DFT results

Q: What does DFT-r2SCAN give for the (010) surface of monoclinic NaOH (5.1 Å thick layer)?
A: The electron affinity is 1.36 eV.

Task: estimate the HSE06@PBE result for the (010) surface of InGaAsP in Pmc2₁ (21.5 Å thick layer).
Answer: electron affinity 4.02 eV

Task: estimate the r2SCAN+rVV10 result for a two-dimensional (2D) nanosheet of TiS₂ in P3̄m1 (3L).
Answer: electron affinity 5.90 eV

Task: estimate the DFT-PBE result for the (100) surface of GaAlAs₂ in C2 (14.2 Å thick layer).
Answer: electron affinity 4.23 eV

Task: estimate the DFT-HSE06 result for a two-dimensional (2D) nanosheet of BAs in P6₃/mmc (2L).
Answer: electron affinity 4.66 eV

Q: What does optB88-vdW give for the (010) surface of Sr3P4 in Fdd2 (8.6 Å film)?
A: The electron affinity is 2.36 eV.

As measured, GaN (wurtzite, P63mc) has an electron affinity of 4.1 eV (298 K).
Q: What does WC give for the (11-20) surface of wurtzite GaN in P63mc (14.3 Å film)?
A: The electron affinity is 3.95 eV.

Q: What does r2SCAN+D3(BJ) give for a thin (110)-oriented layer of GaP (≈10-Å-thick layer)?
A: The electron affinity is 4.37 eV.